First-principles data

BiSbTe3 in P2/m, #10, Ti_i center, ordered phase of the alloy; r2SCAN+rVV10; Bader charge of the Ti atom in charge state +3 1.43 e; Bader charge of the Ti atom in charge state 0 1.26 e
ordered Ga0.5Al0.5Sb in P-4m2, #115, Ti_Ga center, ordered phase of the alloy; r2SCAN+rVV10; Bader charge of the Ti atom in charge state +1 1.37 e; Bader charge of the Ti atom in charge state 0 1.31 e; Bader charge of the Ti atom in charge state -1 1.16 e